Calculated properties

compound, space group, theory, remark, result
BiCrO4, Cmmm, r2SCAN+U, -, field gradient Vzz (Bi) 20.2 ×10²¹ V/m²; field gradient's asymmetry (Bi) 0.93; quadrupole coupling size (Bi) 206 MHz; highest NQR line (Bi) 31.8 MHz; field gradient Vzz (Cr) 2.98 ×10²¹ V/m²; field gradient's asymmetry (Cr) 0.46
LaNiPdSbAs, "P4/nmm, #129", DFT-r2SCAN, -, field gradient Vzz (As) -8.86 ×10²¹ V/m²; field gradient's asymmetry (As) 0.00; quadrupole coupling size (As) 66.6 MHz; highest NQR line (As) 33.3 MHz
C16H28Cl6MnN4, P-1, r2SCAN+rVV10 shifted to the HSE06 gap, -, refractive index at long wavelengths 1.71; electronic permittivity 2.91; refractive index at 589 nm 1.73; birefringence at long wavelengths 0.166; birefringence at 589 nm 0.182; Abbe number 37
Rb4CaZn3F12, "Im-3m, #229", DFT-r2SCAN, -, volume 14.7 Å³/atom
TiNb4C4, "I4/m, #87", DFT-r2SCAN, -, elastic constant (C16) 20.3 GPa
RbAmS2, R-3m, r2SCAN+rVV10, -, "sizes of spin moments (with spin-orbit coupling, Am) 5.67 μB; net spin moment (with spin-orbit coupling) 5.84 μB per formula unit"
PrICl2, "P2_1/m, #11", DFT-HSE06, 4f levels left out, calculated band gap 3.94 eV
LaCu3Al2, "Cmcm, #63", DFT-r2SCAN, -, formation energy -0.38 eV/atom